Within HSE, Au at an interstitial site in In4AsP3 [P-43m, no. 215] (atomically ordered alloy) is found to have a shortest Au–P bond length, q = +1 of 2.47 Å.